First-principles data

trigonal PtNi2Cu2Al5 (P3m1), neutral nickel interstitial (Ni_i), simulation box of 30 atoms / AM05 / average DOS within approximately ±0.4 eV of the Fermi level: 0.329 states/eV per atom
trigonal SnSi2Ge3 (P3m1), bismuth incorporated on the germanium sublattice (BiGe) (next to 4 Si), on 1 of 12 sublattice sites / r2SCAN+rVV10 / average DOS within approximately ±0.4 eV of the Fermi level: 0.138 states/eV per atom
cubic SrPtSi (P2_13) / PBEsol / average DOS within approximately ±0.4 eV of the Fermi level: 0.261 states/eV per atom
monoclinic PdPtHgTe3 (C2/m) / WC / average DOS within approximately ±0.4 eV of the Fermi level: 0.292 states/eV per atom
orthorhombic TiMo2ReS8 (Pmm2) / PBE+D3(BJ) / average DOS within approximately ±0.4 eV of the Fermi level: 0.444 states/eV per atom
trigonal CoNiAl (P3m1), neutral aluminum vacancy (VAl), simulation box of 27 atoms / PBEsol / average DOS within approximately ±0.4 eV of the Fermi level: 1.073 states/eV per atom / spin polarisation near the Fermi level: -36.41 % / maximum local spin moment: 1.353 μ_B
cubic PdTeSe (P2_13) / LDA / average DOS within approximately ±0.4 eV of the Fermi level: 0.525 states/eV per atom / energy relative to the composition-weighted average of PdTe2 and PdSe2 in their Pa-3 forms: -3.556 meV per atom
tetragonal Nb3C2 (P4/mbm) / r²SCAN / average DOS within approximately ±0.4 eV of the Fermi level: 0.429 states/eV per atom
tetragonal CuS (P4_2/mmc), aluminum incorporated on the copper sublattice (AlCu), on 1 of 16 sublattice sites / PBEsol / average DOS within approximately ±0.4 eV of the Fermi level: 0.388 states/eV per atom
RuB2 (Pmmn), neutral H interstitial, 24-atom cell / PBEsol / average DOS within approximately ±0.4 eV of the Fermi level: 0.294 states/eV per atom
orthorhombic WNiSi (Amm2), gold incorporated on the nickel sublattice (AuNi) (next to 6 Si), 25% Au substitution / vdW-DF-cx / average DOS within approximately ±0.4 eV of the Fermi level: 0.619 states/eV per atom
TaWN2 (Pmm2), O substituting for N (next to 4 Ta and 2 W), 12.5% O / TPSS / average DOS within approximately ±0.4 eV of the Fermi level: 0.393 states/eV per atom
orthorhombic ZrSiC2 (Pmc2_1), neutral silicon vacancy (VSi), simulation box of 32 atoms / PBE / average DOS within approximately ±0.4 eV of the Fermi level: 0.126 states/eV per atom
hexagonal SnReS4 (P-6m2), chlorine incorporated on the sulfur sublattice (ClS) (next to 3 Re), on 1 of 16 sublattice sites / PBE+D3(BJ) / average DOS within approximately ±0.4 eV of the Fermi level: 0.466 states/eV per atom
hexagonal TaN (P6_3/mmc), sulfur incorporated on the nitrogen sublattice (SN), 25% S substitution / r²SCAN / average DOS within approximately ±0.4 eV of the Fermi level: 0.328 states/eV per atom
tetragonal Sr8GaHg7 (I4/mmm), pair in the close arrangement / r²SCAN / average DOS within approximately ±0.4 eV of the Fermi level: 0.634 states/eV per atom / pair association energy (negative favors association): 0.002 eV